Calculated properties

GaN(0001) surface with spectator H adatoms away from the reaction site, reaction N2H4(g) + CH3* → N2H3* + CH4(g) (exchange with a surface group; the molecule's H atom bonds to the surface group's C atom, and the rest of the molecule stays on the surface) at a surface Ga atom, 0.75 ML H coverage, H on an adjacent Ga, 1.05 nm² surface cell; rev-vdW-DF2//r²SCAN+rVV10 (remark: not checked against measurements); activation energy with respect to the adsorbed reactant: 1.40 eV; saddle-point energy relative to the separated reactants: -0.65 eV; reverse activation energy from the adsorbed products: 1.01 eV
clean Ru(0001) surface, one impact of a neutral 25 eV H atom, incidence: normal, impact parameters: 0.77 Å (first-layer Ru) and 1.30 Å (Ru, 2.0 Å deep), slab temperature: 0 K, depth origin: topmost host atom, positive downward; r²SCAN molecular dynamics (remark: one trajectory, not a mean; leaves out the loss to the electrons, which may be larger); kinetic energy of the substrate at t = 5.7 fs: 0.20 eV; kinetic energy of the substrate at t = 6.6 fs: 0.21 eV; kinetic energy of the substrate at t = 7.7 fs: 0.40 eV; kinetic energy of the substrate at t = 7.8 fs: 0.52 eV; kinetic energy of the substrate at t = 9.8 fs: 0.95 eV; kinetic energy of the substrate at t = 11.7 fs: 1.01 eV
transition state of the gas-phase protolysis Hf(N(CH3)2)3Cp + HI → Hf(N(CH3)2)3I + CpH, on the singlet surface; ωB97X-D3(BJ); interatomic distance R(Hf-C) of the cleaving bond: 2.61 angstrom; Mayer bond order of the breaking Hf–C bond: 1.04; interatomic distance R(H-I) of the cleaving bond: 2.64 angstrom; Mayer bond order of the breaking H–I bond: 0.14; length of the forming Hf–I bond: 5.39 angstrom; forming-bond Hf-I Mayer BO: 0.00
atom of tungsten in place of silicon at the coincidence boundary between (0001)-oriented ruthenium and the Si-terminated (111) face of CoSi2, substitution at the Si site under greatest compression, one solute per 0.86 nm², 7:13 surface-cell ratio, relative rotation 5.2°, Ru under 2% and 2% strain; r2SCAN (remark: not checked against measurements; an idealized interface, with no sites tried inside the Ru); solute binding energy relative to a substitutional site in bulk CoSi2, negative if bound: 1.12 eV
thermal ALD of TiSi2 on Si/Ti-terminated C54-TiSi2(131) (axes a < b < c) from Ti(N(CH3)2)3Cp, then SiH3CH3, doses: 10 Pa for 2 s then 100 Pa for 10 s, with 5 s purges; a mean-field microkinetic model on RPBE//rev-vdW-DF2 (worse than guessing on published processes) (remark: this model missed its lab check; the precursor already loosens a ligand as it lands; the model has no sink for the precursor's carbon, so any that stays limits growth; saturation is unsure, as dense layers rebuild the surface; no growth of TiSi2, with solid SiC favoured; that may be false, as this functional puts deposition too far uphill); net Si deposition per ALD cycle at 100 °C: 0.00 atoms/nm²; net Ti deposition per ALD cycle at 100 °C: 0.00 atoms/nm²; net Si deposition per ALD cycle at 200 °C: 0.00 atoms/nm²; net Ti deposition per ALD cycle at 200 °C: 0.00 atoms/nm²; net Si deposition per ALD cycle at 300 °C: 0.00 atoms/nm²; net Ti deposition per ALD cycle at 300 °C: 0.00 atoms/nm²
clean (010) facet of α-MoO3, ligand transfer O* + TaF5 → O-TaF4* + F*, which hands F to a top Mo atom (originally bonded to 6 O), 1.29 nm² surface cell; ωB97M-V//r²SCAN+rVV10 (remark: not checked against measurements; the slab may be too thin); pre-reaction adsorption energy, negative for a bound state: -0.76 eV; best-site reaction energy, ΔEr, with the separated reactants as the zero of energy: -0.06 eV
hydroxylated (101) face of α-cristobalite (SiO2) bearing 4.9 Q³ silanols per nm², etch step (*NH)SiF2(CH3) + HF(g) + H2O(g) → *NH2 + H2O(g) + SiF3(CH3)(g) (HF breaking the last Si-N back bond, with H2O as the proton's relay), 1.63 nm² surface cell; HSE06-D3(BJ)//r²SCAN+rVV10; calculated initial thin-slab band gap including surface states: 6.91 eV; slab HOMO energy vs. vacuum before the reaction step: -8.00 eV; slab conduction band minimum (CBM) including surface states, relative to vacuum, before reaction: -1.09 eV; calculated electronic gap of the thin product slab (surface states included, no gas-phase products present): 6.23 eV; slab HOMO energy vs. vacuum after reaction, with any gas-phase product removed: -7.50 eV; position of the slab's lowest empty electronic level after the step and loss of any gaseous product (vacuum level set to zero): -1.27 eV
Ge–H bond scission by NH2O⁻(aq) in the SiGe model cluster GeH(SiH3)2–H, explicit solvation by 3 extra waters, 1 molar etchant, direct channel, not via an adduct; ωB97M-V/SMD//B3LYP-D4 (remark: this method missed its lab check); Gibbs energy change ΔG for forming the prereaction complex from the separated reactants at 25 °C: 27.5 kJ mol⁻¹; ΔGTS relative to the free reactants at 25 °C (Ge–O formed, Ge–H broken, 2 H transferred): 122.5 kJ mol⁻¹; ΔGPC relative to isolated reactants (T = 25 °C): 26.0 kJ mol⁻¹